Simulation summary

Task: estimate the DFT (PBEsol) result for V$_{2}$HfMoO$_{8}$ (No. 35).
Answer: lowest q = 0 optical phonon frequency ν$_{opt}$ (minus sign if imaginary) 108.1 1/cm

Q: What does DFT (PBEsol) give for Ti$_{6}$ZnAs$_{2}$ (No. 189)?
A: The lowest q = 0 optical phonon frequency ν$_{opt}$ (minus sign if imaginary) is 123.4 1/cm.

Task: estimate the DFT (PBEsol) result for Na$_{5}$HCl$_{4}$ (No. 166).
Answer: lowest q = 0 optical phonon frequency ν$_{opt}$ (minus sign if imaginary) 51.90 1/cm, average electronic part of the relative permittivity 2.676, n$_{avg}$ (long-wavelength limit, mean over directions) 1.636 and refractive index difference n$_{e}$ − n$_{o}$ -0.016

Q: What does PET-OMAD-S (machine-learned potential) give for MoRuGe4 (P21/m)?
A: The lowest q = 0 optical phonon frequency ν$_{opt}$ (minus sign if imaginary) is 54.42 1/cm.

Q: What does DFT (PBEsol) give for ordered TaW$_{4.5}$Mo$_{0.5}$ (No. 164)?
A: The lowest q = 0 optical phonon frequency ν$_{opt}$ (minus sign if imaginary) is 85.31 1/cm.

Q: What does SevenNet-0 (machine-learned potential) give for IrCo$_{7}$ (No. 166)?
A: The lowest q = 0 optical phonon frequency ν$_{opt}$ (minus sign if imaginary) is 41.64 1/cm.

Q: What does DFT (PBEsol) give for Ti$_{3}$TaRu$_{4}$ (No. 123)?
A: The lowest q = 0 optical phonon frequency ν$_{opt}$ (minus sign if imaginary) is 74.89 1/cm.

Task: estimate the rVV10 result for Sn$_{3}$TeSe$_{8}$ (No. 166).
Answer: lowest q = 0 optical phonon frequency ν$_{opt}$ (minus sign if imaginary) 46.00 1/cm

Task: estimate the DFT (PBEsol) result for MgZnGa (No. 12).
Answer: lowest q = 0 optical phonon frequency ν$_{opt}$ (minus sign if imaginary) 71.88 1/cm

Q: What does SevenNet-l3i5 (machine-learned potential) give for Ir$_{2}$PdSn$_{4}$ (No. 166)?
A: The lowest q = 0 optical phonon frequency ν$_{opt}$ (minus sign if imaginary) is 42.60 1/cm.

Task: estimate the MACE-MPA-0 (machine-learned potential) result for V$_{4}$AgS$_{8}$ (No. 119).
Answer: lowest q = 0 optical phonon frequency ν$_{opt}$ (minus sign if imaginary) 71.51 1/cm

Q: What does DFT (PBEsol) give for Y$_{5}$PtTe$_{4}$ (No. 139)?
A: The lowest q = 0 optical phonon frequency ν$_{opt}$ (minus sign if imaginary) is 34.88 1/cm.

Q: What does DFT (PBEsol) give for HfNbTi$_{2}$O$_{8}$ (No. 65)?
A: The lowest q = 0 optical phonon frequency ν$_{opt}$ (minus sign if imaginary) is 66.13 1/cm.

Task: estimate the PET-OMAD-S (machine-learned potential) result for Rh$_{2}$InP (No. 59).
Answer: lowest q = 0 optical phonon frequency ν$_{opt}$ (minus sign if imaginary) 84.69 1/cm

Q: What does PET-OMat-S+D3(BJ) (machine-learned potential) give for InSe3 (P1)?
A: The lowest q = 0 optical phonon frequency ν$_{opt}$ (minus sign if imaginary) is 32.64 1/cm.

Task: estimate the SevenNet-0 (machine-learned potential) result for NbMo$_{2}$Al$_{8}$ (No. 12).
Answer: lowest q = 0 optical phonon frequency ν$_{opt}$ (minus sign if imaginary) 79.33 1/cm